DFT results

Crystal, System, Theory, Remark, Result
a-In–Ga–Zn–O with cation ratio In:Ga:Zn = 3:1:2, "Zn atom (bonded to 5 O at 2.00 to 2.19 Å), defect-free, quenched sample 4", LAK on r²SCAN geometries, such values missed their lab check; a learned potential made the glass, ⁶⁷Zn NMR quadrupolar coupling parameter C_Q 13.9 MHz
amorphous In-Zn-O with In:Zn = 1:3, "Zn atom (bonded to 4 O at 1.89 to 2.08 Å), defect-free, quenched sample 2", r²SCAN, such values missed their lab check; a learned potential made the glass, ⁶⁷Zn NMR quadrupolar coupling parameter C_Q -24.9 MHz; quadrupolar asymmetry parameter ηQ 0.12
amorphous Ga-Zn-O with Ga:Zn = 1:1, "Zn atom (bonded to 4 O at 1.90 to 2.07 Å), defect-free, quenched sample 1", LAK on r²SCAN geometries, such values missed their lab check; a learned potential made the glass, ⁶⁷Zn NMR quadrupolar coupling parameter C_Q -25.2 MHz
amorphous InGaZnO4 of low density (5.53 g/cm³), "Zn atom (bonded to 4 O; 2.52 Å from the defect) at interstitial H (charge +1; as a hydroxyl; nearest metals Zn at 2.5 Å, In at 2.6 Å, In at 2.6 Å, In at 2.7 Å and Ga at 2.9 Å)", HSE06 on r²SCAN geometries, such values missed their lab check; a learned potential made the glass, ⁶⁷Zn NMR quadrupolar coupling parameter C_Q -9.5 MHz
amorphous In-Ga-Zn oxide (In:Ga:Zn = 1:3:6), "Zn atom (bonded to 4 O; 3.79 Å from the defect) at an O vacancy (charge 0; the missing O was bonded to 1 Ga and 3 Zn; nearest metals Zn at 1.4 Å, Zn at 1.6 Å, Zn at 2.0 Å, Ga at 2.5 Å and Zn at 2.9 Å)", r²SCAN, such values missed their lab check; a learned potential made the glass, ⁶⁷Zn NMR quadrupolar coupling parameter C_Q 37.9 MHz; quadrupolar asymmetry parameter ηQ 0.89
amorphous Ga-Zn-O with Ga:Zn = 1:5, "Zn atom (bonded to 3 O; to 4 O without the defect; 1.92 Å from the defect) at an O vacancy (charge 0; the missing O was bonded to 4 Zn; nearest metals Zn at 1.6 Å, Zn at 1.7 Å, Zn at 1.7 Å, Zn at 1.9 Å and Zn at 3.7 Å)", r²SCAN, such values missed their lab check; a learned potential made the glass, ⁶⁷Zn NMR quadrupolar coupling parameter C_Q 20.6 MHz; quadrupolar asymmetry parameter ηQ 0.35
a-In–Ga–Zn–O with cation ratio In:Ga:Zn = 5:1:3, "Zn atom (bonded to 4 O at 1.90 to 2.02 Å), defect-free, quenched sample 3", LAK on r²SCAN geometries, such values missed their lab check; a learned potential made the glass, ⁶⁷Zn NMR quadrupolar coupling parameter C_Q 22.8 MHz
amorphous In-Zn oxide (In:Zn = 2:1), "Zn atom (bonded to 4 O; 3.46 Å from the defect) at an O vacancy holding two H (charge 0; as two H on metals; the missing O was bonded to 2 In and 2 Zn; nearest metals In at 2.1 Å, Zn at 2.2 Å, Zn at 2.3 Å, In at 2.3 Å and Zn at 3.3 Å)", r²SCAN, such values missed their lab check; a learned potential made the glass, ⁶⁷Zn NMR quadrupolar coupling parameter C_Q 38.5 MHz; quadrupolar asymmetry parameter ηQ 0.21